Q: What does r2SCAN+U give for tetragonal CrNaK2O4 in I-4?
A: The volume per atom is 16.3 Å³ per atom.

Q: What does DFT-PBE give for tetragonal FeNiN in P4/mmm?
A: The volume per atom is 9.6 Å³ per atom.